Q: What does r²SCAN give for H(i)-v(O) in ZrSiO4 (I41/amd) (net charge -1 e) (remark: the vacancy's electrons may be shared out unevenly)?
A: The Bader charge on a single Si atom at 1.7 Å from the defect centre is 1.98 e, the Bader charge on a single Zr atom at 1.8 Å from the defect centre is 2.47 e, the Bader charge on a single Zr atom at 2.1 Å from the defect centre is 2.65 e, the Bader charge on a single O atom at 2.3 Å from the defect centre is -1.49 e, the Bader charge on a single O atom at 2.4 Å from the defect centre is -1.48 e and the Bader charge on a single O atom at 2.6 Å from the defect centre is -1.48 e.

Task: estimate the optB88-vdW on rev-vdW-DF2 geometries result for an ordered monolayer of the carboxylic acid C12H22O2 (R-COOH → RCOO* + ½ H2, R = undec-10-enyl) on pristine Pt(111) (grafting density 3.75 molecules/nm², 1 per simulation cell) (remark: not checked against measurements).
Answer: reaction energy per molecule relative to the uncoated surface and gas-phase molecules (negative = favorable) -1.44 eV

Q: What does PBEsol ΔSCF on HSE06 geometries give for an N atom (bonded to 2 Si at 1.72 to 1.77 Å and 1 Ga at 1.97 Å; 0.0 Å from the defect's centre; 1.3 Å into the amorphous Si3N4 from the interface at the Ga face (0001) of GaN) at an N dangling bond (backed by two Si and one Ga) (charge -1; 1.3 Å into the amorphous Si3N4 from the interface at the Ga face (0001) of GaN) in a stack of GaN/Si3N4 heterostructure formed on the polar surfaces of GaN (remark: atoms' shifts narrowly missed their lab check; one small model of the interface; includes this model's interface dipole)?
A: The N 1s XPS chemical shift relative to the average binding energy inside defect-free GaN is -0.68 eV, the N 1s binding energy shift due to initial-state effects, relative to the line averaged over the GaN interior before the defect is introduced is -1.12 eV and the core-hole screening term in the nitrogen 1s photoemission shift from the mean line inside the GaN before the defect is introduced is 0.44 eV.

Q: What does GGA-PBEsol give for the band of the Si-H stretch of SiH bonded to three Si (mixed with the As-H stretch of AsH2 bonded to Ge; 2 modes per cell) at the reacting site after the step AsH3(g) → AsH2* + H* (at two bonded surface atoms (bare Ge and bare Ge)) on H/Si(110) (H-capped everywhere but the reacting site) (simulation cell of 1.3 nm²) (remark: not checked against measurements; the product may have lower forms; rough, from few k-points)?
A: The in-plane infrared intensity I_x + I_y per cell is 100 km/mol.

Q: What does r²SCAN give for an O atom (bonded to 3 In; 2.75 Å from the defect) (the higher in coupling of 2 such) at interstitial H (charge -1; as H on metal; nearest metals In at 2.1 Å, In at 2.2 Å, In at 2.4 Å, In at 2.5 Å and In at 3.2 Å) in amorphous In2O3 (a-In2O3) (remark: such values missed their lab check; a learned potential made the glass; usually not the lowest form at this charge; includes a lasting rearrangement of the glass)?
A: The ¹⁷O C_Q is 5.72 MHz and the EFG asymmetry parameter η is 0.29.

Task: estimate the HSE06 on r2SCAN+rVV10 geometries result for polar orthorhombic (Pca21) ZrO2 with Er on 6.25% of the cation sites and compensating vacancies on 1.56% of the O sites ((111) film at -2% biaxial strain, one quasi-random Zr30Er2O63 cell, uniform polarization reversal with the polar and spacer layers swapping roles) (remark: 4f levels left out).
Answer: calculated energy gap (at the transition state) 5.08 eV

Q: What does RPBE ΔSCF on r2SCAN+rVV10 geometries give for a C atom (bonded to H and 2 C, and to 2 Mo of the surface) of intact adsorbed (benzene)(1,3-cyclohexadiene)ruthenium on half-monolayer (2×1) phase of O in triply coordinated sites on Mo(110) (adsorbate coverage of 0.89 per nm²) (remark: not checked against measurements; partly dissociated, with a bond stretched by over 18%; at best metastable, as a reacted form is lower)?
A: The core-level C 1s binding-energy shift (relative to C bonded to H, 2 C and Ru in gaseous Ru(C6H6)(chd), a mean over 6 such atoms, after adding the adsorbate-free surface's work function) is -1.21 eV.

Task: estimate the rev-vdW-DF2//r2SCAN+rVV10 result for the etch step (*O)SiF3 + F(g) → *O• + SiF4(g) (F• breaking the last Si-O back bond, from the Si side; once the site has reacted with 1 HF) on amorphous SiO2 surface with an F coverage of 4.1 nm⁻² (Si site with initial d(Si–F) = 1.56, 1.56, 1.57 Å and d(Si–O) = 1.60 Å, 1.45 nm² supercell) (remark: r2SCAN+rVV10 missed its lab check on barriers; one patch of a glass that a learned potential made; one site of one small amorphous model; semilocal DFT tends to lower or remove radicals' barriers; the surface is metastable, as it has a lower form).
Answer: intrinsic activation energy (relative to the adsorbed reactant) -0.02 eV, saddle-point energy relative to the separated reactants -0.48 eV, energy barrier of the back reaction from the adsorbed products 0.65 eV and max_(i<j) (E_j − E_i) along the reaction path, including desorption 0.15 eV

Q: What does DD-RSH-CAM give for the point defect Re(Zn) in Zn4SeS3 (P-43m) (alloy with ordered site occupancies)?
A: The emission FWHM at room temperature for electron capture in charge state +2 is 0.30 eV.

Task: estimate the RPBE result for an isolated B adatom on Ru(10-10) (remark: the same calculation in r2SCAN+rVV10 missed its lab check on barriers; the slab's magnetism may be an artefact).
Answer: E_a for hopping along the fast-diffusion direction 0.768 eV

Task: estimate the r2SCAN+rVV10 result for H-terminated Ge(100)-(2×1), one H per dimer atom, with 0.8 HF per nm² adsorbed (cell area 1.28 nm²) (remark: a rebuilt layer, which a real surface needn't reach; this method missed its lab check on level shifts).
Answer: valence band edge of the top half of the slab, referenced to the vacuum level -5.21 eV and E_CBM − E_vac for the slab's top half -3.67 eV

Task: estimate the r²SCAN result for an O atom (bonded to 1 In, 1 Ga and 1 Zn; 3.47 Å from the defect) at an O vacancy (charge +2; the missing O was bonded to 1 In and 3 Zn; nearest metals Zn at 2.2 Å, Zn at 2.2 Å, Zn at 2.3 Å, In at 2.4 Å and Zn at 3.0 Å) in amorphous In-Ga-Zn oxide (In:Ga:Zn = 1:3:6) (remark: such values missed their lab check; a learned potential made the glass; includes a lasting rearrangement of the glass).
Answer: ¹⁷O C_Q 2.95 MHz and EFG asymmetry parameter η 0.87

Task: estimate the HSE result for Hf(Zr)-F(O) in monoclinic ZrO2 (P21/c) (charge 0, spin 1/2, on the O site with 3 Zr at a mean 2.09 Å, about C1 symmetry, nucleus: Zr with 7 O at 2.04 to 2.28 Å, 3.37 Å from the atom with the most spin) (remark: hardly checked against measurements for such a metal; much of the isotropic part may be the PAW potential's error; the isotropic part is numerically unsure by about 3 MHz; the orbital term is left out, and may be large; the isotropic part lacks core polarization).
Answer: isotropic ⁹¹Zr HFCC 9.89 MHz

Q: What does PBEsol on HSE06 geometries give for Li on Ga's site next to Si on Ga's site in β-Ga2O3 (C2/m) (charge +1, spin 1, on the Ga site with 4 O at a mean 1.84 Å and the Ga site with 4 O at a mean 1.84 Å, about C1 symmetry, nucleus: Si with 4 O at 1.61 to 1.67 Å, part of the defect, 3.52 Å from the atom with the most spin) (remark: the isotropic part lacks core polarization)?
A: The Si-29 contact hyperfine constant is 0.21 MHz and the ²⁹Si anisotropic hyperfine parameter b (with A∥ = a + 2b) is -0.15 MHz.

Q: What does harmonic transition-state theory on rev-vdW-DF2 give for the reaction Ti(N(CH3)2)2Cl2* → Ti(CH3NCH2)(N(CH3)2)Cl2* + H* on Al-terminated Al3Ti(110) precovered with 2.9 CH3CH(CH2)CH3 per nm² (A = 1.4 nm²) (remark: this method missed its lab check on clean surfaces' barriers; the layer rearranges into a higher form than its reference, and a lower one may exist; the search may have missed a lower arrangement of the layer; may be too fast, as any rise to the separated fragments isn't counted)?
A: The decadic logarithm of the forward rate coefficient in s⁻¹ at 200 °C is -1.4, the decadic logarithm of the forward rate coefficient in s⁻¹ at 300 °C is 1.2, the decadic logarithm of the forward rate coefficient in s⁻¹ at 400 °C is 3.0 and the base-10 logarithm of the reaction probability per incident gas molecule at 300 °C, if not blocked by the layer is -13.0.

Q: What does r²SCAN give for self-trapped holes (a peroxide at charge +2) in amorphous Ga-Zn oxide (Ga:Zn = 1:2) (on atoms within a few Å of a VBM O site, originally bonded to Zn at 1.94, 1.95, 1.99 and 2.04 Å, E_F at the CBM, relative to the perfect film) (remark: a learned potential made the glass; not checked against measurements, and a related check on crystals missed; one site in one model; the holes would rather be in the valence band)?
A: The formation energy at charge +2 is 4.11 eV.